Simulation summary

* cubic GaSb: r2SCAN mean static relative permittivity εs 16.3, mean polar phonon frequency 29 meV, average phonon energy 18 meV [experimental value: static permittivity 15 (listed only as dielectric constant)]
* tetragonal ordered In₀.₅Al₀.₅P (I4̄2d): r2SCAN mean static relative permittivity εs 11.0, mean polar phonon frequency 46 meV, average phonon energy 32 meV
* tetragonal Cu₂AlBS₄ (I4̄): r2SCAN mean static relative permittivity εs 8.5, mean polar phonon frequency 58 meV, average phonon energy 37 meV
* orthorhombic barium strontium zinc phosphide (BaSrZnP₂) (Cmc2₁): r2SCAN mean static relative permittivity εs 17.2, mean polar phonon frequency 31 meV, average phonon energy 20 meV
* hexagonal yttrium silver oxide (YAgO₂) (P6₃/mmc): r2SCAN mean static relative permittivity εs 9.9, mean polar phonon frequency 60 meV, average phonon energy 35 meV
* rhombohedral yttrium tungsten oxide (Y₆WO₁₂) (R3̄): r2SCAN mean static relative permittivity εs 21.2, mean polar phonon frequency 71 meV, average phonon energy 42 meV
* tetragonal ordered Mg₀.₅Cd₀.₅Se (P4̄m2): r2SCAN mean static relative permittivity εs 8.0, mean polar phonon frequency 30 meV, average phonon energy 20 meV
* cubic strontium titanium oxide (Sr₆TiO₈) (Fm3̄m): r2SCAN mean static relative permittivity εs 20.6, mean polar phonon frequency 60 meV, average phonon energy 32 meV
* AuGeAs (C2): r2SCAN mean static relative permittivity εs 27.1, mean polar phonon frequency 15 meV, average phonon energy 20 meV
* chalcopyrite InGaP2 (I-42d): r2SCAN mean static relative permittivity εs 12.2, mean polar phonon frequency 44 meV, average phonon energy 28 meV
* orthorhombic ordered Ga₀.₂₅Al₀.₇₅N (Pmn2₁): r2SCAN mean static relative permittivity εs 8.5, mean polar phonon frequency 106 meV, average phonon energy 63 meV
* SrZn2O3 (Immm): r2SCAN mean static relative permittivity εs 21.8, mean polar phonon frequency 55 meV, average phonon energy 33 meV
* orthorhombic strontium gallium selenide (SrGa₂Se₄) (Cccm): r2SCAN mean static relative permittivity εs 9.8, mean polar phonon frequency 25 meV, average phonon energy 18 meV
* monoclinic calcium magnesium sulfide (CaMg₅S₆) (C2/m): r2SCAN mean static relative permittivity εs 15.5, mean polar phonon frequency 47 meV, average phonon energy 27 meV
* cubic RhPSe (P2₁3): r2SCAN mean static relative permittivity εs 20.5, mean polar phonon frequency 43 meV, average phonon energy 31 meV
* tetragonal CdIn₂SiAs₄ (I4̄2m): r2SCAN mean static relative permittivity εs 14.7, mean polar phonon frequency 27 meV, average phonon energy 21 meV